Simulation summary

According to r²SCAN, orthorhombic KTaV$_{2}$O$_{8}$ (potassium tantalum vanadium oxide) in Pnma has a size of the Ta NMR quadrupolar coupling C$_{Q}$ of 328 MHz and a max. NQR freq. (Ta) of 65.7 MHz. At the r2SCAN shifted to the HSE06 gap level, Na2PdRh2Se6 in C2/m shows a principal refractive index at 589 nm (axis nearly normal to the ab plane) of 2.33, a refractive index at 589 nm for light polarized along b of 3.64 and a real part of the refractive index at 589 nm with the electric field 5° off the a axis of 3.97. At the r²SCAN level, orthorhombic Y-Fe-Zn compound YFe$_{6}$Zn$_{6}$ in Immm shows an average QTAIM atomic volume of Y of 14.9 Å³, an average QTAIM atomic volume of Fe of 13.6 Å³ and an average QTAIM atomic volume of Zn of 14.8 Å³. At the r²SCAN level, orthorhombic Sr-Pt-In compound Sr$_{3}$Pt$_{4}$In$_{4}$ in Immm shows an interband ε$_{2}$ at 3 eV of 10 and an interband ε$_{2}$ at 5 eV of 4.1.